Σ75 52.2° asymmetric (3 -4 0)/(2 -11 10) GB in fcc Cu with segregated Cl, lowest arrangement found, 2.09 solute atoms per nm² by r²SCAN (remark: not checked against measurements; the solute changed the boundary's structure) -> segregation energy from its most stable site in bulk Cu (negative if bound) (mean per solute atom) -1.69 eV
amorphous In-Zn oxide (In:Zn = 5:1), In atom (bonded to 5 O; to 6 O without the defect; 2.22 Å from the defect) at an O vacancy (charge +2; the missing O was bonded to 4 In; nearest metals In at 2.1 Å, In at 2.2 Å, In at 2.4 Å, In at 2.8 Å and In at 3.6 Å) by LAK on r2SCAN geometries (remark: such values missed their lab check, which had only other elements; a learned potential made the glass; the sign means little, as η is near 1) -> quadrupole coupling C_Q of ¹¹⁵In -234 MHz
hydroxylated (101) face of α-cristobalite SiO2 with 4.9 OH nm⁻² present as single silanols, band of the antisymmetric C-H stretch of CH3 bonded to N (the higher in wavenumber of 2 such; one mode per cell) at the reacting site after the step O-Hf(C5H5)(NMe2)2* → O-HfH(C5H5)(NMe2)* + MeN=CH2 (earlier: HfCp(NMe2)3 binds at O-H and loses NMe2 as HNMe2), 1.6 nm² cell by rev-vdW-DF2 (remark: such values missed their lab check in r2SCAN+rVV10; the product may have lower forms) -> harmonic wavenumber 3031 cm-1
polar orthorhombic (Pca21) ZrO2 with Al on 6.25% of the cation sites and compensating vacancies on 1.56% of the O sites, (111) film at +1% biaxial strain, one quasi-random Zr30Al2O63 cell, uniform polarization reversal with the polar and spacer layers swapping roles by r2SCAN+rVV10 -> mean travel of the anions relative to the cations 0.399 Å, effective charge of an anion over its travel -1.97 e
MnP-type NiSi(010)/3.5 F atoms per nm²/MnP-type NiSi(010) junction, listed from the bottom up, close-packed rows parallel by GGA-PBEsol (remark: the same calculation in r2SCAN missed its lab check; an idealized interface; the parted faces rebuild) -> work of separation (at the weakest cut) 2.48 J/m²
homogeneous gas reaction in which ZrF4 and Al(C2H5)3 swap ligands to yield Zr(C2H5)F3 and Al(C2H5)2F by collision-limit rate theory on PBE0-D3(BJ)//ωB97X-D3(BJ) (remark: not checked against measurements; no saddle was found, and the real rate may be far lower; the pair may be trapped as a complex) -> log10 of an upper bound on the rate constant in cm³ molecule⁻¹ s⁻¹ (100 °C, high-pressure limit) -10.1, log10 of an upper bound on the rate constant in cm³ molecule⁻¹ s⁻¹ (200 °C, high-pressure limit) -9.8, log10 of an upper bound on the rate constant in cm³ molecule⁻¹ s⁻¹ (300 °C, high-pressure limit) -9.6, log10 of an upper bound on the rate constant in cm³ molecule⁻¹ s⁻¹ (400 °C, high-pressure limit) -9.6
oxidation of the Si–Ge bond in the SiGe cluster model Si(GeH3)2F-GeH3 by H2O2 in aqueous solution, 3 further explicit waters, etchant at 1 mol/L, multistep oxidation by r2SCAN-D4/SMD//B3LYP-D4 (remark: this method missed its lab check; ωB97M-V's barriers for Ge and SiGe are far above those from measured etch rates) -> Gibbs energy barrier at 25 °C (largest rise from the reactants or any minimum reached first) 54.6 kJ/mol, log10 of the Eyring rate per bond in s⁻¹ (25 °C, 1 mol/L of etchant) 3.2
wet-etch step in which water, with the help of H3PO4(aq), cleaves the B-O bond of B(OH)F-OSi(OH)3 (model cluster for borosilicate glass), 3 further explicit waters, etchant at 1 mol/L, an alternative to the lowest path found, associative path by ωB97M-V/C-PCM//B3LYP-D4 (remark: this method missed its lab check) -> Gibbs energy barrier at 25 °C (largest rise from the reactants or any minimum reached first) 66.8 kJ/mol
unsupported 12-cation-layer (001) slab cleaved from ferroelectric o-HfO2 (Pca21), polar axis c, with 2 H2O taken up on each face and 1 × (H⁺ taken off on the positive face and H⁺ added on the negative face) per 26 Å² cell by r2SCAN+rVV10 (remark: not checked against measurements) -> change from the bulk in the spacing between cation layers 7 and 8 (counted from the polarization's positive face) 0.0 %, change from the bulk in the spacing between cation layers 8 and 9 (counted from the polarization's positive face) -0.1 %, change from the bulk in the spacing between cation layers 9 and 10 (counted from the polarization's positive face) -0.1 %, change from the bulk in the spacing between cation layers 10 and 11 (counted from the polarization's positive face) 0.1 %, change from the bulk in the spacing between cation layers 11 and 12 (counted from the polarization's positive face) -0.5 %
substitutional Sn on one Si site 1.5 Å below the Si-terminated IrSi(011) surface, axes b < a < c by rev-vdW-DF2 (remark: this method missed its lab check on pure metals; metastable, as the impurity lies lower away from the site; reference state: a whole plane shifted sideways, so it may depend on the slab's size) -> segregation energy (from the like site 4.5 Å deep, negative if this site is favored) 0.17 eV
β-Si3N4(0001) slab terminated by 6.0 NH2 and 6.0 NH per square nanometer of surface, Al atom (in CH3AlCl; bonded to C and Cl, and to 3 N of the surface) of the adsorbed product of the step N-H* + AlMe2Cl → N-AlMeCl* + CH4, coverage 0.67 per nm² by PBEsol ΔSCF on r2SCAN+rVV10 geometries (remark: not checked against measurements; the product may have lower forms) -> core-level Al 2p3/2 binding-energy shift (relative to Al bonded to 2 C and Cl in gaseous AlMe2Cl) -2.97 eV
Hf0.5Zr0.5O2 (Pca2₁), (001) film at -1% biaxial strain, one quasi-random Hf16Zr16O64 cell, single domain, axis 1 the long one and 3 along the polarization as counted from fluorite by r²SCAN (remark: not checked against measurements) -> piezoelectric constant d33,f of a clamped film (along its normal) -2.54 pm/V